First-principles data

Mg₂TiAu₃ [P4/mmm], (110) surface, t_film = 6.7 Å / r2SCAN meta-GGA / work function φ 4.09 eV
Pt₂SnBi, (001) thin film, thickness ≈ 15 Å, indexed as {10-10} in the underlying hexagonal cell / r2SCAN meta-GGA / work function φ 4.25 eV
V3Te2 [I4/mmm], sheet, 3 layers / r²SCAN+D3(BJ) / work function φ 3.95 eV
CoNiTe4 [C2/m], (010) surface, 7.7 Å film / AM05 / work function φ 4.56 eV
Y₃C₂ [R3̄m], (112̄0) surface, t_film = 9.0 Å / vdW-DF3-opt2 / work function φ 2.97 eV
Ti4NbRu5 [P4/mmm], (110) surface, 4.3 Å film / r²SCAN+SOC / work function φ 4.42 eV
AuCuZn₂ [Pmmn], (100) surface, t_film = 8.8 Å / r2SCAN meta-GGA / work function φ 4.76 eV
ZrTiNb2N4 [P3m1], (11-20) surface, 4.5 Å film / MS-B86bl / work function φ 3.59 eV
Fe₂AlSi [P4/mmm], (110) surface, t_film = 11.8 Å / DFT-LDA / work function φ 4.93 eV
BaInGa₂Ge [C2], (100) surface, t_film = 9.7 Å / r2SCAN meta-GGA / work function φ 3.61 eV
YRh₄Ga₂Al [R3̄m], (101̄0) surface, t_film = 6.2 Å / HSE06 hybrid DFT / work function φ 3.87 eV
HfTiBi [Pnma], (100) surface, t_film = 10.9 Å / r2SCAN meta-GGA / work function φ 3.08 eV
FeSb2 [Pnnm], (001) surface, 7.8 Å film / GGA-PBEsol (remark: doubtful) / work function φ 4.36 eV
Mg4IrRhGe2 [P-6m2], (11-20) surface, 6.4 Å film / GGA-PBEsol / work function φ 4.12 eV
LaIr₄Ge₆ [I4̄2m], (001) surface, t_film = 8.9 Å / r²SCAN+SOC / work function φ 4.75 eV
SrPdZnGe₂ [I4̄m2], (100) surface, t_film = 8.5 Å / OFR2 / work function φ 3.75 eV
AuCu3-type YbSn₃, (111) surface, t_film = 10.7 Å / r2SCAN meta-GGA / work function φ 3.84 eV
SrMgAu₂Ge₂ [P3̄m1], (112̄0) surface, t_film = 6.6 Å / DFT-LDA / work function φ 3.80 eV
Nb₂W [I4/mmm], (001) surface, t_film = 14.6 Å / r²SCAN+SOC / work function φ 3.85 eV
CrAs₂ [C2/m], (100) surface, t_film = 7.6 Å / DFT-LDA / work function φ 4.75 eV
La3Zn2Al [P4/mmm], (110) surface, 5.2 Å film / optB88-vdW / work function φ 3.01 eV
TiNiSi [P6̄2m], (101̄0) surface, t_film = 5.2 Å / HISS / work function φ 3.47 eV
Sr2IrO3 [Immm], (100) surface, 3.6 Å film / r²SCAN+D3(BJ) (remark: doubtful) / work function φ 2.27 eV
CaPtAl₂ [R3m], (112̄0) surface, t_film = 4.3 Å / DFT-LDA / work function φ 3.02 eV
HfZr₃Nb [P1̄], (010) surface, t_film = 21.0 Å / r2SCAN meta-GGA / work function φ 3.74 eV
TiGe2, (0001) film, about 11 Å thick, with Hf for the outermost Ti / HSE12s / work function φ 3.74 eV
Mg4PtCu [I422], (100) surface, 6.4 Å film / HSE06 hybrid DFT / work function φ 3.20 eV
TaPd [P4/nmm], (100) surface, t_film = 6.6 Å / r2SCAN meta-GGA / work function φ 3.97 eV
Ag₂CuAl₂ [R3̄m], (0001) surface, t_film = 10.7 Å / HSE06 hybrid DFT (remark: doubtful) / work function φ 4.58 eV
LaPTe [Pnma], (010) surface, t_film = 6.0 Å / r²SCAN+D4 / work function φ 4.11 eV
FePt₂ [I4₁/amd], (001) surface, t_film = 11.5 Å / DFT-LDA / work function φ 5.18 eV
Zr₃RhCo₂Ga₃, (101̄0) thin film, thickness t ≈ 12 Å (ordered-cell indices), Ni substitution at the outermost Co sites / optB88-vdW / work function φ 3.79 eV